r2SCAN+D3(BJ) run on HfZr₂TiTe₈ (space group P2/m, no. 10), two-dimensional (2D) nanosheet, 1 ML (remark: doubtful) finished: density of states within about 0.2 eV of the Fermi level = 0.230 states/eV per atom
DFT-LDA run on BaMgPtGe₂(100) slab (space group I4̄m2, no. 119), film 4.4 angstroms in thickness (remark: doubtful) finished: density of states within about 0.2 eV of the Fermi level = 0.525 states/eV per atom
GGA-PBEsol run on PtNi₂(010) slab (space group C2/m, no. 12), film 7.3 angstroms in thickness finished: density of states within about 0.2 eV of the Fermi level = 1.690 states/eV per atom, spin polarisation near the Fermi level = -62.57 %, largest spin moment on one atom = 0.808 μB
r²SCAN run on MgYPd₂(110) slab (space group P4/mmm, no. 123), film 9.5 angstroms in thickness finished: density of states within about 0.2 eV of the Fermi level = 0.395 states/eV per atom
GGA-PBEsol run on HfZrSn (space group P-62m), (10-10) surface, 6.7 Å film finished: density of states within about 0.2 eV of the Fermi level = 1.419 states/eV per atom
r2SCAN+D3(BJ) run on InBiO₂(101̄0) slab (space group P6₃/mmc, no. 194), film 14.5 angstroms in thickness finished: density of states within about 0.2 eV of the Fermi level = 0.151 states/eV per atom
MGGAC run on ZrIr₂(001) slab (space group I4₁/amd, no. 141), film 18.5 angstroms in thickness finished: density of states within about 0.2 eV of the Fermi level = 0.658 states/eV per atom
GGA-PBEsol run on Pt3Au (space group Pmmm), (110) surface, 4.6 Å film (remark: doubtful) finished: density of states within about 0.2 eV of the Fermi level = 1.800 states/eV per atom
GGA-PBEsol run on SrAg₄Ge₂(100) slab (space group Cmmm, no. 65), film 11.0 angstroms in thickness (remark: doubtful) finished: density of states within about 0.2 eV of the Fermi level = 0.375 states/eV per atom
r²SCAN run on L12 Pd₃Cu(111) slab, film 11.0 angstroms in thickness finished: density of states within about 0.2 eV of the Fermi level = 1.092 states/eV per atom
HISS run on In₃Se₄ (space group R3̄m, no. 166), two-dimensional (2D) nanosheet, 2-layer stack finished: density of states within about 0.2 eV of the Fermi level = 0.134 states/eV per atom
HISS run on Ca3NiAl3Si2 (space group P-62m) (remark: doubtful) finished: density of states within about 0.2 eV of the Fermi level = 0.337 states/eV per atom
HISS run on Zr₃AlN, (110)-cut slab, roughly 10 Å in thickness, outermost Al sites occupied by In finished: density of states within about 0.2 eV of the Fermi level = 0.552 states/eV per atom
DFT-LDA run on YIr₂B₂(010) slab (space group Fddd, no. 70), film 6.9 angstroms in thickness finished: density of states within about 0.2 eV of the Fermi level = 0.513 states/eV per atom
GGA-PBEsol run on Ag₃GeS₄(010) slab (space group Pmn2₁, no. 31), film 13.6 angstroms in thickness finished: density of states within about 0.2 eV of the Fermi level = 0.560 states/eV per atom
SG4 run on NiAu₂Zn(110) slab (space group P4mm, no. 99), film 6.0 angstroms in thickness finished: density of states within about 0.2 eV of the Fermi level = 0.508 states/eV per atom
GGA-PBEsol run on Sn₅HgSe₆(010) slab (space group C2/m, no. 12), film 18.8 angstroms in thickness finished: density of states within about 0.2 eV of the Fermi level = 0.240 states/eV per atom
GGA-PBEsol run on NbW2Mo4 (space group I4mm) finished: density of states within about 0.2 eV of the Fermi level = 0.426 states/eV per atom
HSE run on Ni₃C(112̄0) slab (space group P6₃22, no. 182), film 9.0 angstroms in thickness finished: density of states within about 0.2 eV of the Fermi level = 0.388 states/eV per atom
mBEEF run on ScSb (space group P6₃/mmc, no. 194) finished: density of states within about 0.2 eV of the Fermi level = 0.172 states/eV per atom
v2-sregTM run on Ta₃WC₃(112̄0) slab (space group R3m, no. 160), film 6.1 angstroms in thickness finished: density of states within about 0.2 eV of the Fermi level = 0.657 states/eV per atom
optB88-vdW run on BaPt₂In (space group P6₃/mmc, no. 194) (remark: doubtful) finished: density of states within about 0.2 eV of the Fermi level = 0.409 states/eV per atom
GGA-PBEsol run on Bi₂AsSe(112̄0) slab (space group R3̄m, no. 166), film 10.2 angstroms in thickness finished: density of states within about 0.2 eV of the Fermi level = 0.204 states/eV per atom
MGGAC run on FeHgO (space group C2/m, no. 12) finished: density of states within about 0.2 eV of the Fermi level = 0.445 states/eV per atom, spin polarisation near the Fermi level = -31.98 %, largest spin moment on one atom = 3.313 μB